First-principles data

We ran HSE06 on Ga substituting for In in K3InP2 (Ibam) (25% Ga) and found that its computed largest Eg near the Fermi energy is 1.487 eV and its computed electronic gap between occupied and empty levels is 1.487 eV. We ran PBEsol on the (1 1 0) surface plane of PtRu (P4/mmm, tetragonal) (7.6 Å film) and found that its N(E) within ~0.2 eV of EF is 1.549 states/eV per atom. When GaIn₂AsSb₂ (I4̄m2, tetragonal) is calculated with r2SCAN0, the computed largest Eg near the Fermi energy is 1.056 eV and the computed electronic gap between occupied and empty levels is 1.056 eV. When the (1 1 0) surface plane of AlMoTaTi (P4mm, tetragonal) (6.9 Å film) is calculated with r²SCAN, the average nearest-neighbour interatomic distance is 2.706 Å, the height difference between the highest and lowest nuclei in the film is 4.890 Å and the shortest interatomic distance is 2.649 Å. We ran PBEsol on the neutral O vacancy (VO) (site 8 of 8) in Sn₄Ca₃SrO₁₂ (Pm, monoclinic) (40-atom cell) and found that its computed largest Eg near the Fermi energy is 1.253 eV and its computed electronic gap between occupied and empty levels is 1.253 eV. When the neutral Br vacancy (VBr) (5-fold site) in SnNa₂Br₄ (Cmmm, orthorhombic) (28-atom cell) is calculated with PBEsol, the computed largest Eg near the Fermi energy is 1.626 eV and the computed electronic gap between occupied and empty levels is 0.566 eV. When CuCoPd₂O₄ (P2/m, monoclinic) is calculated with HSE06, the magnetization M is 0.3 μB/atom. We ran PBEsol on the (0 1 0) surface plane of Co₅FeZr₆ (Cmmm, orthorhombic) (6.7 Å film) and found that its magnetization M is 0.0 μB/atom. We ran HISS on the (1 0 0) surface plane of NbLaPO (P4/nmm, tetragonal) (12.0 Å film) (remark: doubtful: it includes the strain energy of another functional's geometry) and found that its surface energy is 1.5 J m⁻². When an Au-for-Zn substitution (AuZn) in Zn₂AgMg (I4/mmm, tetragonal) (1 in 16) is calculated with SOGGA, the N(E) within ~0.4 eV of EF is 0.276 states/eV per atom. When a neutral Ge-on-Se antisite (GeSe) (site 1 of 4) in LaKGeSe₄ (P2₁, monoclinic) (28-atom cell) is calculated with r2SCAN0, the computed largest Eg near the Fermi energy is 2.397 eV, the computed electronic gap between occupied and empty levels is 2.397 eV, the net spin magnetization integrated over the cell is 2 μ_B and the maximum site-projected spin moment is 0.576 μ_B. We ran MS1 on BaI₄ (P1̄, triclinic) (remark: doubtful) and found that its electron effective mass m* is 1.86 m_0. When the (112̄0) surface plane of NbHf₃N₄ (R3̄m, rhombohedral) (4.7 Å film) is calculated with PBEsol, the WF is 3.7 eV. When a S-for-P substitution (SP) (next to 1 P and 3 Pd) in AuPd₃P₈ (R3̄, rhombohedral) (3.12% S) is calculated with vdW-DF-C09, the N(E) within ~0.4 eV of EF is 0.366 states/eV per atom. We ran MS-B86bl on the (1 1 0) surface plane of TcRb₂Br₂I₄ (C2/m, monoclinic) (12.3 Å film) (remark: doubtful: it includes the strain energy of another functional's geometry) and found that its surface energy is 0.0 J m⁻². When GaIn₂P₂Sb (I4̄m2, tetragonal) is calculated with r²SCAN, the ΔHf is -0.3 eV per atom.